| crystal | space group | system | method | remark | result |
|---|---|---|---|---|---|
| amorphous Ga-Zn oxide (Ga:Zn = 5:1) | - | Ga atom (bonded to 4 O at 1.81 to 1.94 Å), defect-free, quenched sample 1 | LAK on r2SCAN geometries | such values missed their lab check; a learned potential made the glass | ⁷¹Ga quadrupole coupling C_Q (eQV_zz/h) -20.1 MHz |
| Mo(110)-(2×1)-O (θ = 1/2, 3-fold hollow sites) | - | O atom (bonded to C and Al, and to 2 Mo of the surface) of intact adsorbed AlMe2(OiPr), at a coverage of 0.89/nm² | RPBE ΔSCF on r2SCAN+rVV10 geometries | its lab check passed, but had no case like this; at best metastable, as a reacted form is lower | O 1s XPS peak position on a Fermi-referenced binding-energy scale calibrated with one measured line 531.69 eV |
| non-crystalline SiO₂ with 4.1 surface OH groups per square nanometer | - | reaction O-[C8H11O2Si]* + Ru(EtCp)2 → O-Ru(EtCp)* + [C8H11O2Si]EtCp (Ru(EtCp)2 = bis(ethylcyclopentadienyl)ruthenium) at a full inhibitor layer of trimethoxy(phenyl)silane (bound by SiPh(OMe)3 + H* → SiC8H11O2* + CH4O; 2.1 per nm²), 1.45 nm² of surface per supercell | r2SCAN+rVV10 | not checked against measurements; a higher saddle may lie on the way; from a constrained structure, not a true saddle; one patch of a glass that a learned potential made; the slab has a lower form | saddle-point energy relative to the isolated reactants 3.15 eV; E_TS − E_IS, with the adsorbed state as initial state (IS) 3.89 eV |
| alpha-gallium sesquioxide | R3̄c | As_Ga, charge state q = 0 | PBEsol | - | shortest As–O distance around As (×3) 2.06 Å; k_stretch(As–O) for the 3 nearest O atoms 2.1 eV/Å²; arsenic–oxygen separation for the 4th to 6th closest neighbouring oxygen atoms 2.16 Å; As–O stretching force constant for the 4th to 6th nearest O atoms 0.9 eV/Å² |